We ran r2SCAN on LaNi3Pd2 (P6/mmm) and found that its magnetization is 0.20 T and its spin polarization at the Fermi level is -59 %.

When TlCoFe2Cl8 (P-1) is calculated with r²SCAN+U+rVV10, the magnetization is 0.23 T and the spin polarization at the Fermi level is -100 %.

We ran r2SCAN on Ti2CoNi5 (Pbam) and found that its magnetization is 0.087 T and its spin polarization at the Fermi level is -86 %.

When Ca6SbSe4 (Cmcm) is calculated with r²SCAN+rVV10, the magnetization is 0.038 T and the spin polarization at the Fermi level is 20 %.

When Rb2GaVF6 (R-3m) is calculated with r²SCAN+U, the magnetization is 0.14 T.

When Rb7GdFe6O2(PO4)8 (P-1) is calculated with r²SCAN+U, the magnetization is 0.098 T.

When Sr2NiCoO6 (I4/mmm) is calculated with r²SCAN+U, the magnetization is 0.33 T and the spin polarization at the Fermi level is 43 %.

We ran r2SCAN on Mg2HfFeRh4 (P4/mmm) and found that its magnetization is 0.42 T and its spin polarization at the Fermi level is 4 %.